Calculated properties

With HSE06 on r2SCAN geometries, we obtain for Ge:As (Fd-3m, [As] = 6.8×10²⁰ cm⁻³, 1.56% of Ge sites) (neutral dopants on a regular lattice, r2SCAN cell of the dopant-free crystal, SOC off, L valley used for the CBM) (remark: this method missed its lab check) a rise of the absorption edge (undoped host with as many electrons in rigid bands) of 0.461 eV, an optical effective mass (undoped host with as many electrons in rigid bands) of 0.167 m_e and a unscreened plasma energy (undoped host with as many electrons in rigid bands) of 2.37 eV.